DFT results

Compound & Symmetry & Case & Theory & Remark & Result \\
\hline
Sc2RhGa3 & No. 194 & (10-10) surface plane, 9.1 Å thick film & r2SCAN+rVV10 & - & electron work function 3.6 eV \\
NiRe2O8 & P-3m1 & neutral Re vacancy, 33-atom cell & DFT (r2SCAN) & - & theoretical largest energy gap near the Fermi level 1.284 eV; theoretical E_gap (HOMO-LUMO) 1.284 eV \\
Zn2SiF8 & No. 12 & - & hybrid DFT (HSE06) & - & theoretical band gap 7.1 eV \\
AuSbS2 & No. 2 & V_Sb⁰, 32-atom cell, μi = μi(pure element) & mBEEF & doubtful: it includes the strain energy of another functional's geometry & energy of formation 1.7 eV \\